First-principles data

compound & system & functional & remark & result \\
\hline
reduced-density amorphous InGaZnO4 (ρ = 4.75 g cm⁻³) & Zn atom (bonded to 4 O at 1.91 to 2.09 Å), defect-free, quenched sample 2 & r2SCAN with semicore states & such values missed their lab check; a learned potential made the glass & C_Q(⁶⁷Zn) 14.0 MHz \\
α-cristobalite SiO2(101) with 4.9 single silanols per nm², after replacing 4.9 OH per nm² by F & 1.63 nm² cell & r2SCAN+rVV10 & - & number of severed backbonds in the slab cell 0.0 \\
Ru(Me-amd)(CO)2 adsorbed on Al-terminated RuAl(100) & Me-amd: N,N'-dimethylacetamidinate & rev-vdW-DF2 & some starts fell apart, so it may be short-lived & net QTAIM charge on the adsorbate -3.14 e; adsorption-induced work function change at a coverage of one adsorbate per 1.61 nm² -0.06 eV; highest-frequency harmonic mode of the adsorbate 3055 cm-1 \\
amorphous TiO2 with 4.1 OH/nm² & tricarbonyl(trimethylenemethane)ruthenium adsorbed on a full inhibitor layer of trimethoxy(propyl)silane (bound by Si(nPr)(OMe)3 + H* → SiC5H13O2* + CH4O; 2.0 per nm²), 1.46 nm² cell & transition-state theory on optB88-vdW//r2SCAN+rVV10 & not checked against measurements; one patch of a glass that a learned potential made; with estimated vibrations & Arrhenius E_des for intact molecular desorption at 250 °C 0.76 eV; log10 of the rate coefficient for molecular desorption in s⁻¹ at 150 °C 8.5; log10 of the rate coefficient for molecular desorption in s⁻¹ at 250 °C 10.2; log10 of the rate coefficient for molecular desorption in s⁻¹ at 350 °C 11.4 \\